{"compound": "monoclinic HfO2", "space_group": "P21/c", "system": "F on O's site, threefold O site, charge +1, no free-carrier scattering, 1e20 defects/cm³, averaged over directions", "method": "HSE06 (partly with r2SCAN force constants) + T-matrix and Boltzmann transport", "remark": "the same calculation in r2SCAN missed its lab check on dopants that give free carriers; the defect's scattering is probably a little low; the host's anharmonic force constants fit less well than usual", "lattice thermal conductivity (LTC) at T = 200 K [W/m-K]": 20.2, "lattice thermal conductivity (LTC) at T = 400 K [W/m-K]": 9.23, "lattice thermal conductivity (LTC) at T = 600 K [W/m-K]": 6.21}
{"compound": "H-terminated Si0.5Ge0.5(100)-(2×1) (one H per dimer atom)", "system": "PCl3 adsorbed, 1.22 nm² supercell, gas pressure 10 Pa", "method": "transition-state theory on rev-vdW-DF2//r2SCAN+rVV10", "remark": "not checked against measurements; one random arrangement of the alloy", "log10 θ_eq of the intact molecule at 250 °C, neglecting reactions": -9.5}